We ran DFT-r2SCAN on Mg3ZnSe2Te2 [Amm2] and found that its me* is 0.19 mₑ.
When InAlSb2 [P3m1] is calculated with PET-OMAD-S (machine-learned potential) (remark: without LO-TO splitting), the highest phonon wavenumber at q = 0 (without LO–TO splitting) is 296 cm⁻¹.
We ran DFT-HSE06 on Sr2Sb2O2S3 [C2/m] and found that its heat of formation is -1.58 eV per atom.
We ran rev-vdW-DF2 on AuGaSe2 [P1] (remark: doubtful) and found that its me* is 0.38 mₑ.
We ran DFT-PBEsol on HfZrCdAg [P4mm] and found that its bulk elastic modulus is 105 GPa.
When InSbSSe2 [P3m1] is calculated with r2SCAN+rVV10, the atomic volume is 25.4 Å³ per atom.
When LaCo4Al [Cmmm] is calculated with DFT-PBEsol, the atomic volume is 14.4 Å³ per atom.
When Ba2CoIr3As4 [C222] is calculated with PBEsol+SOC, the magnetization M is 0.07 μB per atom.
We ran DFT-HSE06 on LiLuOS [P4/nmm] (lattice parameters set to LiLaOS values) and found that its computed minimum direct band gap is 3.619 eV.
When Si6Sn2CGe3 [Fmm2] is calculated with MS-PBEl (remark: doubtful: it includes the strain energy of another functional's geometry), the heat of formation is 0.29 eV per atom.
When Al2B2P3As [P3m1] is calculated with DFT (LDA), the wavenumber of the lowest-lying optical phonon at the Brillouin zone centre (negative if imaginary) is 61.71 cm⁻¹.
We ran PET-OMat-S+D3(BJ) (machine-learned potential) on IrPSe [Pmn21] (remark: without LO-TO splitting) and found that its highest phonon wavenumber at q = 0 (without LO–TO splitting) is 464 cm⁻¹.
When Pb2GeSn [R-3m] is calculated with DFT-HSE06, the density of states N(E) averaged over approximately EF ± 0.2 eV is 0.137 states/eV per atom, the VRH shear modulus G is 19.20 GPa, the Young's modulus E in the Hill approximation is 49.16 GPa, the C11 is 65.69 GPa, the C12 is 24.58 GPa and the C13 is 20.57 GPa.
When RbAgSi2 [P4/mmm] is calculated with r2SCAN+D3(BJ), the heat of formation is 0.59 eV per atom.
When Rb2K2SeS [Pmn21] ((010) in-plane biaxial strain of +1%) is calculated with DFT-PBEsol, the elastic strain energy is 0.762 meV atom⁻¹ and the average in-plane normal stress (+ tensile, − compressive) is 0.361 GPa.
When InAl2NP2 [I-4m2] (+1.5% shear, axes [100] and [001]) is calculated with PBEsol+D3(BJ), the computed band-gap energy is 0.23 eV.
When In3GaN3Sb [Cm] is calculated with DFT-r2SCAN, the average distance from N to its 4 nearest neighbors is 2.194 Å.
We ran DFT-PBEsol on Al2PSb [Pmc21] (uniaxial [001] strain of +1.2%) (remark: doubtful) and found that its one-third of the trace of the high-frequency dielectric tensor is 10.48 and its orientationally averaged refractive index in the long-wavelength limit is 3.237.
We ran DFT-PBEsol on Hf2ZrMoN4 [Pmmm] and found that its atomic volume is 11.1 Å³ per atom.
When Ir2Si3 [P-3m1] is calculated with DFT-HSE06, the heat of formation is -0.55 eV per atom.
We ran DFT-HSE06 on InGaB2N4 [Amm2] (+2.4% uniaxial strain along [010]) and found that its computed minimum direct band gap is 3.119 eV.
We ran rigid-ion Morse (force field) on Mg2SiGeO6 [C2/m] and found that its bulk elastic modulus is 203 GPa.
When Sc8In [I4/mmm] is calculated with r2SCAN+SOC (remark: doubtful: it includes the strain energy of another functional's geometry), the heat of formation is -0.11 eV per atom.
We ran r2SCAN+rVV10 on Ag5Al [P4/mmm] (-0.75% uniaxial strain along [100]) and found that its density of states N(E) averaged over approximately EF ± 0.2 eV is 0.272 states/eV per atom.